Hf5Zr2N2 (C2/m)
functional: r2SCAN
elastic stiffness constant C$_{44}$: 90.6 GPa
elastic stiffness constant C$_{55}$: 43.9 GPa
elastic stiffness constant C$_{66}$: 79.8 GPa
elastic stiffness constant C$_{15}$: -12.3 GPa
elastic stiffness constant C$_{25}$: -7.6 GPa
elastic stiffness constant C$_{35}$: 23.3 GPa

monoclinic CdP$_2$O$_6$ (No. 15)
functional: r2SCAN
elastic stiffness constant C$_{46}$: -8.0 GPa

triclinic Mo$_4$La$_3$O$_{16}$F (No. 2)
functional: r2SCAN
elastic stiffness constant C$_{11}$: 123 GPa
elastic stiffness constant C$_{12}$: 33.4 GPa
elastic stiffness constant C$_{13}$: 47.5 GPa
elastic stiffness constant C$_{22}$: 108 GPa
elastic stiffness constant C$_{23}$: 34.0 GPa
elastic stiffness constant C$_{33}$: 122 GPa

cubic YSr$_2$SbO$_6$ (No. 225)
functional: r2SCAN
elastic stiffness constant C$_{11}$: 306 GPa
elastic stiffness constant C$_{12}$: 68.0 GPa
elastic stiffness constant C$_{44}$: 52.4 GPa

monoclinic AgB$_2$AsO$_6$ (No. 15)
functional: r2SCAN+rVV10
elastic stiffness constant C$_{11}$: 48.1 GPa
elastic stiffness constant C$_{12}$: 24.5 GPa
elastic stiffness constant C$_{13}$: 18.7 GPa
elastic stiffness constant C$_{22}$: 82.6 GPa
elastic stiffness constant C$_{23}$: 47.3 GPa
elastic stiffness constant C$_{33}$: 144 GPa

orthorhombic CuPd$_3$La$_2$ (No. 25)
functional: r2SCAN
elastic stiffness constant C$_{11}$: 95.4 GPa
elastic stiffness constant C$_{12}$: 57.9 GPa
elastic stiffness constant C$_{13}$: 56.4 GPa
elastic stiffness constant C$_{22}$: 135 GPa
elastic stiffness constant C$_{23}$: 114 GPa
elastic stiffness constant C$_{33}$: 134 GPa

cubic Sn$_2$Tm$_2$O$_7$ (No. 227)
functional: r2SCAN
elastic stiffness constant C$_{11}$: 356 GPa
elastic stiffness constant C$_{12}$: 112 GPa
elastic stiffness constant C$_{44}$: 97.9 GPa

orthorhombic IrNb$_3$N (No. 63)
functional: r2SCAN
remark: elastically unstable
elastic stiffness constant C$_{44}$: -7.2 GPa
elastic stiffness constant C$_{55}$: 86.1 GPa
elastic stiffness constant C$_{66}$: 122 GPa